Computed values

- AuSn$_{2}$Bi in R-3m, (11-20) surface plane, 6.4 Å thick: rMS-RPBEl (remark: doubtful) electronic DOS in a window of about ±0.2 eV centered on the Fermi energy 0.541 states/eV per atom
- IrRhZnSi in F-43m: r2SCAN+D3(BJ)+SOC electronic DOS in a window of about ±0.2 eV centered on the Fermi energy 0.420 states/eV per atom, Fermi velocity averaged over the Fermi surface 3.931 10⁵ m/s
- HfPtPb, (110)-cut slab, thickness of about 11 Å, with substitution of the outermost Pb by Sn: DFT (PBEsol) electronic DOS in a window of about ±0.2 eV centered on the Fermi energy 0.545 states/eV per atom
- LaGa$_{2}$Si$_{2}$ in P-3m1, (10-11) surface plane, 13.0 Å thick: r2SCAN+SOC electronic DOS in a window of about ±0.2 eV centered on the Fermi energy 0.287 states/eV per atom
- Pt$_{3}$TaTeSe$_{7}$ in Pm, freestanding sheet, 2-layer slab: r2SCAN+D3(BJ) electronic DOS in a window of about ±0.2 eV centered on the Fermi energy 0.378 states/eV per atom
- Zr$_{3}$Zn$_{4}$In$_{2}$ in C2/m, (1 1 0) surface plane, 7.9 Å thick: r2SCAN+D3(BJ)-ATM electronic DOS in a window of about ±0.2 eV centered on the Fermi energy 0.799 states/eV per atom
- AgAl in Fd-3m: DFT (PBEsol) electronic DOS in a window of about ±0.2 eV centered on the Fermi energy 0.297 states/eV per atom
- VPdS$_{2}$ in P-6m2, (11-20) surface plane, 4.6 Å thick: hybrid DFT (HSE06) electronic DOS in a window of about ±0.2 eV centered on the Fermi energy 0.429 states/eV per atom
- Nb$_{4}$V$_{2}$Mo$_{3}$ in P-3m1, (11-20) surface plane, 9.0 Å thick: r2SCAN+SOC (remark: doubtful) electronic DOS in a window of about ±0.2 eV centered on the Fermi energy 1.070 states/eV per atom
- ZrPtGa$_{2}$ in Pnma, (0 0 1) surface plane, 9.8 Å thick: hybrid DFT (HSE06) electronic DOS in a window of about ±0.2 eV centered on the Fermi energy 0.471 states/eV per atom
- WMo$_{4}$Ge$_{10}$ in Fmmm, (0 1 0) surface plane, 8.2 Å thick: DFT-LDA electronic DOS in a window of about ±0.2 eV centered on the Fermi energy 0.716 states/eV per atom
- Ti$_{5}$MnRh$_{4}$ in P4/mmm: DFT (r2SCAN) electronic DOS in a window of about ±0.2 eV centered on the Fermi energy 0.630 states/eV per atom
- CrPdAs in Pnma, (0 0 1) surface plane, 3.8 Å thick: DFT (PBEsol) electronic DOS in a window of about ±0.2 eV centered on the Fermi energy 0.767 states/eV per atom, spin polarization ratio near the Fermi energy 30.69 %, largest single-site spin moment (m$_{max}$) 3.288 Bohr magnetons
- Mg4RhNi in I422, (100) surface, 12.4 Å film: hybrid DFT (HSE06) (remark: doubtful) electronic DOS in a window of about ±0.2 eV centered on the Fermi energy 0.311 states/eV per atom
- Y$_{2}$Cu$_{2}$Ga in C2/c, (0 1 0) surface plane, 5.4 Å thick: hybrid DFT (HSE06) electronic DOS in a window of about ±0.2 eV centered on the Fermi energy 0.666 states/eV per atom
- Mg$_{2}$ScZn in P4mm: HSEsol electronic DOS in a window of about ±0.2 eV centered on the Fermi energy 0.495 states/eV per atom, Fermi velocity averaged over the Fermi surface 5.778 10⁵ m/s
- WSi in P4/nmm: MS2 electronic DOS in a window of about ±0.2 eV centered on the Fermi energy 0.234 states/eV per atom, Fermi velocity averaged over the Fermi surface 4.801 10⁵ m/s
- Fe$_{3}$Al$_{2}$B$_{2}$ in Cmmm, (1 1 0) surface plane, 8.5 Å thick: HISS electronic DOS in a window of about ±0.2 eV centered on the Fermi energy 0.198 states/eV per atom, spin polarization ratio near the Fermi energy -4.56 %, largest single-site spin moment (m$_{max}$) 2.813 Bohr magnetons
- MnGe2 in I4/mcm: DFT-LDA electronic DOS in a window of about ±0.2 eV centered on the Fermi energy 0.652 states/eV per atom, spin polarization ratio near the Fermi energy 0.28 %, largest single-site spin moment (m$_{max}$) 1.587 Bohr magnetons
- TaNiB in Cmcm, (0 0 1) surface plane, 6.1 Å thick: DFT (PBEsol) (remark: doubtful) electronic DOS in a window of about ±0.2 eV centered on the Fermi energy 0.767 states/eV per atom
- Pt$_{2}$GeSn in Pmmn: r2SCAN+SOC electronic DOS in a window of about ±0.2 eV centered on the Fermi energy 0.347 states/eV per atom
- Rh$_{3}$Co$_{4}$ in R3m, (11-20) surface plane, 5.2 Å thick: DFT (r2SCAN) electronic DOS in a window of about ±0.2 eV centered on the Fermi energy 0.843 states/eV per atom, spin polarization ratio near the Fermi energy -56.18 %, largest single-site spin moment (m$_{max}$) 2.229 Bohr magnetons
- BaLa3, (11-20) film, about 11 Å thick, with Eu for the outermost Ba: DFT (PBEsol) electronic DOS in a window of about ±0.2 eV centered on the Fermi energy 1.723 states/eV per atom, spin polarization ratio near the Fermi energy 1.97 %, largest single-site spin moment (m$_{max}$) 7.165 Bohr magnetons
- Nb$_{3}$Se$_{2}$ in I4/mmm, freestanding sheet, 1L: optB88-vdW electronic DOS in a window of about ±0.2 eV centered on the Fermi energy 0.363 states/eV per atom